First-principles data

compound; symmetry; method; calculated Eg [eV]; experiment
HF; Cmc21, No. 36; GW (G0W0@r2SCAN); 14.0; -
ordered Na0.5Li0.5Cd; P4/mmm, No. 123; DFT (r2SCAN); 0.0; -
cubic perovskite RbPbF3; Pm-3m, No. 221; hybrid DFT (HSE06); 3.9; -
LiBe2BS4; Pmn21, No. 31; GW (G0W0@r2SCAN); 4.9; -
Tl2SrS2; R-3m, No. 166; hybrid DFT (HSE06); 2.1; -
CsZnSb2; P21/c, No. 14; DFT (r2SCAN); 0.4; -
Li3MgB5; P-3m1, No. 164; DFT (r2SCAN); 0.0; -
SrWP2; P31m; r2SCAN+rVV10; 0.3; -
KHfSeS; P21/m; r2SCAN+rVV10; 0.0; -
PtRhSBr5; P-1, No. 2; r2SCAN+rVV10; 1.0; -
Ba3SiS; Pnma, No. 62; r2SCAN+rVV10; 0.7; -
RbBaLaTi3O9; Cm, No. 8; hybrid DFT (HSE06); 3.1; -
OsSb2; I4/mcm; DFT (r2SCAN); 0.0; OsSb2 (Pnnm): band gap 0.2 eV
K2SnO3; Pnma, No. 62; hybrid DFT (HSE06); 3.9; -
ZnB2N2; P-3m1; DFT (PBEsol); 0.0; -
Li2Ti3S6; R-3, No. 148; r2SCAN+rVV10; 0.0; -
LiSrN; Pnma, No. 62; DFT (r2SCAN); 1.1; -
LiZn4N3; P3m1; hybrid DFT (HSE06); 0.7; -
RbKSn2F6; R3, No. 146; DFT (LDA); 3.6; -
LiBiOI2; P4/nmm, No. 129; rev-vdW-DF2; 0.9; -
Rb2TlBiO3; R3m; DFT (r2SCAN); 2.0; -
GeSeS; Cc, No. 9; DD-RSH-CAM with spin-orbit coupling; 3.7; -
SrPbCl4; Pmn21, No. 31; hybrid DFT (HSE06); 4.9; -
NaLaS2; R-3m, No. 166; r2SCAN+rVV10; 2.8; -